Simulation summary

## W₁₇CrSe₃₆ in P6̄m2, no. 187
HSE06+D3 results
calculated Eg: 0.82 eV

## CoMgSi₂ in Cmcm, no. 63
DFT (r2SCAN) results
compression modulus: 117 GPa

## Ag3Sn3Se8 in R-3m, (11-23) surface
r2SCAN+rVV10 results
remark: perhaps lowered by a distortion
surface energy γ: 0.42 J/m^2

## In5Bi2Te in Cm, (010) surface
r2SCAN+rVV10 results
surface energy γ: 0.45 J/m^2

## IrZr₂₆P₂₇ in Fm3̄m, no. 225
DFT (r2SCAN) results
calculated Eg: 0.00 eV

## MnIr7 in Fm-3m
r2SCAN+rVV10 results
mean formation energy of a set of vacancies: 1.94 eV

## Tm4Ir7Ge6 in Im-3m
DFT (r2SCAN) results
rms group velocity of electrons at the Fermi energy: 3.86 10⁵ m/s
ωp,a: 2.63 eV
Drude plasma frequency for E ∥ b: 2.63 eV
c-axis plasma frequency: 2.63 eV

## Pd₂CeAs₂ in I4/mmm, no. 139, (103) facet
DFT (r2SCAN) results
r2SCAN-calculated carbon adsorption energy ΔE_C: 3.308 eV
adsorption energy of CH₃ calculated with the r²SCAN functional: 0.87 eV
r2SCAN adsorption energy of C relative to that of CH₃: 2.44 eV

## TiYSbO₆ in Pna2₁, no. 33
derived from HSE06, and from the study of doping limits (r2SCAN, against HSE06's band edges) results
separation of the n-type and p-type Fermi-level pinning energies: 1.41 eV

## SnCdAg₂Te₃S in Cm, no. 8, (010) facet
DFT (r2SCAN) results
remark: on (010), C next to Cd, H to Cd and S
ΔE‡_diss(CH₄*, r²SCAN): 2.17 eV
DFT-r2SCAN reaction barrier for CH₄ dissociation starting from the free molecule and clean surface: 2.028 eV
transition-state (TS) energy for CH₄ splitting at the r2SCAN level: 2.03 eV

## RhNiLa₂ in Amm2, no. 38
DFT (r2SCAN) results
V/N: 23.3 Å³ per atom

## CrAgSe₂ in R3m, no. 160
r2SCAN+rVV10 results
remark: with most of the surface rearranged
elongation of the crystal's equilibrium form: 1.17
particle flatness (Wulff model): 1